Computed values

[r2SCAN] Ni4Y3B4C3 in I4/mmm: second-largest principal plasma energy ħω_p as a fraction of the largest = 1, flat-surface solar absorptance = 48 %, luminous transmittance in daylight (10 nm film) = 24 %, Q_LSP (−ε′/ε″) at 633 nm = 0.00, reflectance R at λ = 633 nm = 51 %, reflectance contrast between polarisations at 633 nm = 15 points
[r2SCAN] Al4HfC4 in P-3m1: second-largest principal plasma energy ħω_p as a fraction of the largest = 1, flat-surface solar absorptance = 71 %, luminous transmittance in daylight (10 nm film) = 50 %, Q_LSP (−ε′/ε″) at 633 nm = 0.00, reflectance R at λ = 633 nm = 34 %, reflectance contrast between polarisations at 633 nm = 3 points
[r2SCAN] SnRe5Ti6 in Immm: second-largest principal plasma energy ħω_p as a fraction of the largest = 0.96, flat-surface solar absorptance = 43 %, luminous transmittance in daylight (10 nm film) = 15 %, Q_LSP (−ε′/ε″) at 633 nm = 0.00, reflectance R at λ = 633 nm = 55 %, reflectance contrast between polarisations at 633 nm = 2 points
[r2SCAN] PrGeSi in I41md: second-largest principal plasma energy ħω_p as a fraction of the largest = 0.84, flat-surface solar absorptance = 34 %, luminous transmittance in daylight (10 nm film) = 24 %, Q_LSP (−ε′/ε″) at 633 nm = 0.51, reflectance R at λ = 633 nm = 65 %, reflectance contrast between polarisations at 633 nm = 7 points
[r2SCAN] SrScPt in P4/nmm: second-largest principal plasma energy ħω_p as a fraction of the largest = 1, flat-surface solar absorptance = 49 %, luminous transmittance in daylight (10 nm film) = 44 %, Q_LSP (−ε′/ε″) at 633 nm = 0.42, reflectance R at λ = 633 nm = 58 %, reflectance contrast between polarisations at 633 nm = 2 points
[r²SCAN+rVV10] SnZnAg2Te3Se in Cm (remark: only rough, in a semimetal): second-largest principal plasma energy ħω_p as a fraction of the largest = 0.60
[r2SCAN] Cu3Ni in Cmmm: second-largest principal plasma energy ħω_p as a fraction of the largest = 1, flat-surface solar absorptance = 26 %, luminous transmittance in daylight (200 nm film) = 0.00 %, Q_LSP (−ε′/ε″) at 555 nm = 0.85, reflectance R at λ = 555 nm = 67 %, reflectance contrast between polarisations at 555 nm = 0 points
[r²SCAN+rVV10] VTe5 in Cmcm (remark: only rough, in a semimetal): second-largest principal plasma energy ħω_p as a fraction of the largest = 0.96